DFT results

We ran optB88-vdW//rev-vdW-DF2 on dissociation of adsorbed CH3OH into adsorbed CH3 and OH on Ru(10-15) with 1.8 ethylcyclopentadienyl (EtCp) per nm² already adsorbed (supercell area of 1.69 nm²) (remark: the same calculation in rev-vdW-DF2 missed its lab check on clean surfaces' barriers; only an estimate, as no saddle converged) and found that its activation energy from the adsorbed reactant is 0.43 eV and its reverse activation energy relative to the separately adsorbed products is 1.75 eV.
When the reaction SiH2Cl2* → SiH2Cl* + Cl* on Si-terminated CoSi2(111) precovered with 2.7 Me-amd per nm² (1.49 nm² cell, Me-amd: N,N'-dimethylacetamidinate) is calculated with r2SCAN+rVV10//rev-vdW-DF2 (remark: the same calculation in rev-vdW-DF2 missed its lab check on clean surfaces' barriers; the layer has a lower arrangement that the search missed; the barrier may be too low, as DFT didn't follow the whole path), the activation energy from the adsorbed reactant is 0.21 eV.
When the reaction AlH(Me-amd)* → Al(Me-amd)* + H* on Al/Cu-terminated θ-CuAl2(101) (Me-amd: N,N'-dimethylacetamidinate) is calculated with optB88-vdW//rev-vdW-DF2 (remark: the same calculation in rev-vdW-DF2 missed its lab check), the activation energy from the adsorbed reactant is 0.36 eV.
We ran optB88-vdW//rev-vdW-DF2 on the reaction (CH3)3CNH2* → CH3C(CH2)(CH3)NH2* + H* on Rh(111) precovered with 1.3 hfac per nm² (1.57 nm² cell, hfac: hexafluoroacetylacetonate) (remark: the same calculation in rev-vdW-DF2 missed its lab check on clean surfaces' barriers) and found that its activation energy from the adsorbed reactant is 0.76 eV.
We ran optB88-vdW//rev-vdW-DF2 on the reaction BH3* → BH2* + H* on Mo(321) precovered with 10.8 F per nm² (1.11 nm² cell) (remark: the same calculation in rev-vdW-DF2 missed its lab check on clean surfaces' barriers; the layer rearranges into a higher form than its reference, and a lower one may exist) and found that its activation energy from the adsorbed reactant is 0.32 eV.
We ran optB88-vdW//rev-vdW-DF2 on IrCl3* → IrCl2* + Cl* on Ir(111) already carrying 4.8 × 10¹⁴ C2H5/cm² (supercell area of 1.03 nm²) (remark: the same calculation in rev-vdW-DF2 missed its lab check on clean surfaces' barriers; the layer rearranges into a higher form than its reference, and a lower one may exist) and found that its activation energy from the adsorbed reactant is 0.33 eV, its ETS − E(gas-phase reactant) is -3.19 eV and its transition-state destabilization relative to the clean surface, both energies referenced to the gas (positive = less stable) is 1.02 eV.
When AlClF2(a) → AlF2(a) + Cl(a) on the Al-terminated (10-11) face of Ni2Al3 is calculated with r2SCAN+rVV10//rev-vdW-DF2 (remark: the same calculation in rev-vdW-DF2 missed its lab check), the activation energy from the adsorbed reactant is 0.56 eV and the ETS − E(gas-phase reactant) is -2.25 eV.
We ran rev-vdW-DF2 on the reaction Hf(NH2)(HF)F3* → Hf(NH2)F3* + HF* on Hf/N-terminated HfN(100) (remark: this method missed its lab check; freeing the products takes more than this barrier; a reactant or product has no intact minimum) and found that its activation energy from the adsorbed reactant is 0.26 eV.
When the reaction NiCp(NO)* → Ni(Cp)* + NO* on Ni-terminated δ-Ni2Si(100) (axes b < a < c) precovered with 2.9 N(CH3)2 per nm² (1.05 nm² cell) is calculated with rev-vdW-DF2 (remark: this method missed its lab check on clean surfaces' barriers; the layer rearranges into a higher form than its reference, and a lower one may exist; an adsorbate's ring lies on the surface, and has nearly left its metal; the barrier may be too high, as the path starts above the reactants' lowest state), the activation energy from the adsorbed reactant is 0.66 eV.
When the elementary step cyclo[CH(SiH)CHCHCHCH]* → cyclo[CH(Si)CHCHCHCH]* + H* on C54-type TiSi2(131) with mixed Si/Ti termination (lattice setting a < b < c) is calculated with optB88-vdW//rev-vdW-DF2 (remark: the same calculation in rev-vdW-DF2 missed its lab check), the activation energy from the adsorbed reactant is 0.34 eV.
We ran optB88-vdW//rev-vdW-DF2 on the SiH3CH3* → SiH2CH3* + H* elementary reaction on Si-terminated IrSi ((011) facet, axes b < a < c) with an Si precoverage of 7.6 per nm² (supercell area of 1.57 nm²) (remark: the same calculation in rev-vdW-DF2 missed its lab check on clean surfaces' barriers) and found that its activation energy from the adsorbed reactant is 0.29 eV, its reverse activation energy relative to the separately adsorbed products is 1.20 eV and its ETS − E(gas-phase reactant) is -0.16 eV.
When the dissociation of adsorbed CHNH to adsorbed CH and NH on Si-terminated HfSi(210) (lattice constants b < c < a) is calculated with RPBE//rev-vdW-DF2, the activation energy from the adsorbed reactant is 1.11 eV.
We ran RPBE//rev-vdW-DF2 on the reaction Al(N(CH3)2)I2* → AlI2* + N(CH3)2* on Al-terminated D023-ZrAl3(110) and found that its activation energy from the adsorbed reactant is 0.54 eV and its ETS − E(gas-phase reactant) is -0.97 eV.
We ran rev-vdW-DF2 on AlH(CH3)2* → AlH(CH3)* + CH3* on PF3-precovered (3.2 nm⁻²) Al/Ni-terminated NiAl(110) (supercell area of 0.94 nm²) (remark: this method missed its lab check on clean surfaces' barriers) and found that its activation energy from the adsorbed reactant is 0.37 eV, its reverse activation energy relative to the separately adsorbed products is 0.49 eV, its ETS − E(gas-phase reactant) is -1.24 eV and its transition-state destabilization relative to the clean surface, both energies referenced to the gas (positive = less stable) is 0.16 eV.
We ran r2SCAN+rVV10//rev-vdW-DF2 on the reaction Ti(N(CH3)2)3(Cp)* → Ti(N(CH3)2)2(Cp)* + N(CH3)2* on N/Ti-terminated TiN(100) (remark: the same calculation in rev-vdW-DF2 missed its lab check) and found that its activation energy from the adsorbed reactant is 1.44 eV.
When the reaction SiClF* → SiF* + Cl* on Mo/Si-terminated tetragonal MoSi2(110) is calculated with optB88-vdW//rev-vdW-DF2 (remark: the same calculation in rev-vdW-DF2 missed its lab check), the activation energy from the adsorbed reactant is 0.15 eV.